SCAN gives AuAg4CuSn4 [Pm] (at 2 GPa) a near-Fermi-level density of states (DOS, window half-width ≈ 0.2 eV) of 0.291 states/eV per atom.

PET-OMat-S (machine-learned potential) gives In4GaAsSb4 [Imm2] (+0.8% (001) biaxial strain) an E(ε) − E(0) of 0.730 meV per atom and a mean in-plane stress (negative in compression) of 0.429 GPa.

r²SCAN predicts that PtCo2CuRuAl5 [Cm] ([010] axis strained uniaxially by +1.5%) has a longest Al–neighbour distance in the first coordination sphere of 3.078 angstrom and an average lateral strain of -0.415 %.

MN15-L gives Na2CdSiS4 [I-42m] a hole effective mass (harmonic mean over directions) of 1.347 m_e.

HSE06 gives Ti3Au3Zn3Al2Ga [P-1] a near-Fermi-level density of states (DOS, window half-width ≈ 0.4 eV) of 0.445 states/eV per atom.

HSE06 gives LaRhAl4Si2 [P4/mmm] (remark: without LO-TO splitting) a highest Γ-point phonon frequency of 462 1/cm.

SevenNet-0 (machine-learned potential) predicts that SrZrSbPO8 [Cm] (remark: without LO-TO splitting) has a highest Γ-point phonon frequency of 1076 1/cm.

r²SCAN predicts that PtLi8 [I4/mmm] (remark: doubtful) has a cell parameter a of 8.657 angstrom, an average distance from each atom to its closest neighbor of 2.646 angstrom and a minimum first-shell distance around Pt of 2.693 angstrom.

PBEsol predicts that Na2CdCl4 [C2/m] has a D_calc of 3.047 g/cm³, an average distance from each atom to its closest neighbor of 2.655 angstrom, a cell parameter a of 13.03 angstrom, a b of 3.774 angstrom, a lattice parameter c of 7.959 angstrom and an angle β between the conventional lattice vectors a and c of 123.3 °.

HSE06 gives ZnCd5S2Te4 [P3m1] a cell volume per atom of 31 A^3/atom.

r²SCAN predicts that YNaSn2S4 [P2/m] has a calculated bandgap energy of 1.0 eV.

PBEsol gives FeIr2Al4 [P4/mmm] a near-Fermi-level density of states (DOS, window half-width ≈ 0.4 eV) of 0.354 states/eV per atom and a ΔE vs. I4/mmm order of -18.04 meV per atom.

PBEsol predicts that Pd2Al3 [P6_3/mmc] (remark: doubtful: the cell is unstable against strain in DFT) has an elastic constant C11 of 98.01 GPa, an elastic constant C12 of 132.6 GPa, an elastic constant C13 of 112.0 GPa, an elastic constant C33 of 169.6 GPa and an elastic constant C44 of 60.93 GPa.

PET-MAD-S 1.6 (machine-learned potential) predicts that La3Au3Sb2AsH3 [R3] has an elastic constant C44 of 36.37 GPa, a Hill-averaged Poisson ratio of 0.318, a speed of sound (longitudinal, polycrystalline) of 3.466 km/s, a transverse sound velocity vt of the polycrystalline aggregate of 1.790 km/s and a Debye temperature (elastic) of 218.9 K.

PET-MAD-S 1.6 (machine-learned potential) gives Fr4CaP2 [R-3m] an incompressibility of 14 GPa.

r2SCAN+D3(BJ) gives Nb2S9 [C2/c] a calculated Eg^dir of 1.268 eV.

r²SCAN predicts that CoPd3 [I4/mmm] has a cell volume per atom of 14 A^3/atom.

PBEsol gives InTe [Fm-3m] (+2.4% uniaxial strain along [111], other dimensions held) a near-Fermi-level density of states (DOS, window half-width ≈ 0.2 eV) of 0.470 states/eV per atom, a Fermi-surface average of vF of 9.914 10⁵ m/s, an E(ε) − E(0) of 2.960 meV per atom and a stress along the uniaxial loading direction (positive for tension) of 1.614 GPa.

PBEsol predicts that Bi6O8Te [R-3] has a cell volume per atom of 20 A^3/atom.

r2SCAN+rVV10 gives Sr [Im-3m] (-0.75% (111) biaxial strain) a near-Fermi-level density of states (DOS, window half-width ≈ 0.2 eV) of 1.444 states/eV per atom, a Fermi-surface average of vF of 2.822 10⁵ m/s, an E(ε) − E(0) of 0.500 meV per atom and a mean in-plane stress (negative in compression) of -0.223 GPa.

rVV10 gives Ti2WMoSe8 [Cm] a near-Fermi-level density of states (DOS, window half-width ≈ 0.4 eV) of 0.624 states/eV per atom.

PET-OMAD-S (machine-learned potential) gives BaCa2Zn2CdSn [R3m] a cell volume per atom of 28 A^3/atom.

WC gives Pt6Se [R-3m] a near-Fermi-level density of states (DOS, window half-width ≈ 0.2 eV) of 0.658 states/eV per atom.

PBEsol predicts that B4Al2PSb5 [P3m1] has a cell volume per atom of 20 A^3/atom.